Simulation summary

- Ca4IBr7 (Cm): PET-OMat-S (machine-learned potential) bulk modulus 24 GPa
- MgSn3O4 (Pmm2): MACE-MPA-0+D3(BJ) (machine-learned potential) bulk modulus 47 GPa
- In2Te5 (I4/m): PET-OMat-S (machine-learned potential) bulk modulus 15 GPa
- ordered GaP₀.₈As₀.₂ (R3m): MACE-MPA-0 (machine-learned potential) bulk modulus 79 GPa
- CoPdPt2Ge2Si2 (I4mm): MACE-MPA-0 (machine-learned potential) bulk modulus 164 GPa
- zinc-blende Si₀.₅Ge₀.₅: LDA bulk modulus 86 GPa
- Cd₄SO₃ (Pm-3m): PBEsol bulk modulus 120 GPa
- Pb8Se3STe4 (R-3m): MACE-MPA-0 (machine-learned potential) bulk modulus 41 GPa